crystal; symmetry; case; functional; remark; defect formation energy [eV]
C6 Hf1 Nb2 Ti3; No. 12; neutral Ti_Nb defect, 36-atom supercell, referenced to the pure elements; PET-OMat-S (machine-learned potential); -; -0.53
Ag1 B1 Pd2; No. 160; neutral V_Ag defect, 28-atom supercell, referenced to the pure elements; PET-OMAD-S (machine-learned potential); -; 1.18
Al6 Cu1 Ni3 Pt2; No. 38; neutral Ni_Al defect (next to 6 Al, 2 Cu, 2 Ni and 4 Pt), 24-atom supercell, referenced to the pure elements; hybrid DFT (HSE06); doubtful: it includes the strain energy of another functional's geometry; 1.02
Ag3 Si1 Te4; No. 31; neutral V_Si defect, 32-atom supercell, referenced to the pure elements; DFT (PBEsol); -; 1.71
Co1 O6 Rh1 Sr1; No. 149; neutral V_O defect, 27-atom supercell, referenced to the pure elements; DFT (PBEsol); doubtful; 1.39
Pd1 Sn1 U1; No. 194; neutral V_Sn defect, 36-atom supercell, referenced to the pure elements; MACE-MPA-0 (machine-learned potential); -; 2.25
Al3 Ga1 Sb4; No. 156; neutral Al_Sb defect (site 4 of 4), 32-atom supercell, referenced to the pure elements; DFT (LDA); doubtful: it includes the strain energy of another functional's geometry; 2.26
perovskite potassium nickel trifluoride; No. 221; neutral V_Ni defect, 40-atom supercell, referenced to the pure elements; DFT (PBEsol); doubtful: two programs disagree under PBEsol; 1.74
Al3 As1 In1 P3; No. 5; neutral P_As defect, 48-atom supercell, referenced to the pure elements; vdW-DF-cx; doubtful: it includes the strain energy of another functional's geometry; -0.30
O9 Pb3 Ti1 Zr2; No. 156; neutral Li_i defect, 30-atom supercell, referenced to the pure elements; SOGGA; doubtful: it includes the strain energy of another functional's geometry; 0.05
TiPtCuAl; F-43m; neutral Al-on-Pt antisite, 32-atom cell, from the pure elements; PET-OMat-S (machine-learned potential); -; 2.21
As1 In5 P3 Sb1; No. 8; neutral V_P defect (site 3 of 3), 30-atom supercell, referenced to the pure elements; r2SCAN+D4; doubtful: it includes the strain energy of another functional's geometry; 2.92
ZrMoS2Te2; P3m1; neutral S vacancy (next to 3 Mo), 24-atom cell, from the pure elements; DFT (LDA); doubtful: it includes the strain energy of another functional's geometry; 4.03
Pt1 Si4 Ti3; No. 6; neutral V_Pt defect, 32-atom supercell, referenced to the pure elements; DFT (PBEsol); -; 1.60
Ra2YMoO6; Fm-3m; neutral H interstitial, 30-atom cell, from the pure elements; hybrid DFT (HSE06); doubtful: it includes the strain energy of another functional's geometry; 2.39
Cd1 S1 Te2 Zn2; No. 119; neutral V_Te defect, 30-atom supercell, referenced to the pure elements; r2SCAN+D3(BJ)-ATM; doubtful: it includes the strain energy of another functional's geometry; 2.40
V3Ru; Fm-3m; neutral Ru vacancy, 32-atom cell, Ru-rich; DFT (PBEsol); -; 4.58
Al1 B3 N4; No. 215; neutral V_N defect, 64-atom supercell, referenced to the pure elements; hybrid DFT (HSE06); doubtful: it includes the strain energy of another functional's geometry; 5.22
Fe3 Sn1 Ta2; No. 194; neutral V_Ta defect, 36-atom supercell, referenced to the pure elements; hybrid DFT (HSE06); doubtful: it includes the strain energy of another functional's geometry; 2.86
Mg1 Se2; No. 58; neutral V_Mg defect, supercell size: 24 atoms, chemical potential limit: Se-rich; DFT (PBEsol); -; 1.64
Mo1 S4 Zr1; No. 164; neutral S_i defect, 48-atom supercell, referenced to the pure elements; DFT (r2SCAN); doubtful: it includes the strain energy of another functional's geometry; 1.89
Fe1 Mn1 Si2; No. 123; neutral Fe_Mn defect, 32-atom supercell, referenced to the pure elements; r2SCAN+rVV10; doubtful: it includes the strain energy of another functional's geometry; -0.27
Hf4 N2 S1 Zn1; No. 187; neutral N_i defect, 32-atom supercell, referenced to the pure elements; r2SCAN+D3(BJ)-ATM; -; -1.09
C2 Si1 Zr1; No. 156; neutral Li_i defect, 36-atom supercell, referenced to the pure elements; DFT (PBEsol); -; 0.41